trigonal GeSi₃C₃Sn (P3m1, no. 156) / GFN1-xTB (tight binding) / elastic constant C33 302.2 GPa / elastic constant C44 52.39 GPa / Poisson's ratio (Voigt–Reuss–Hill average) 0.288 / Vickers hardness (empirical model) 10.33 GPa
tetragonal LaY₄Au₅ (P4/mmm, no. 123) / PBEsol / elastic constant C33 129.8 GPa / elastic constant C44 31.96 GPa / Poisson's ratio (Voigt–Reuss–Hill average) 0.343 / longitudinal wave speed c_L in a polycrystal 3.550 km s⁻¹ / transverse acoustic velocity v_T in polycrystalline form 1.737 km s⁻¹ / Debye temperature Θ_D from the average sound velocity 204.3 K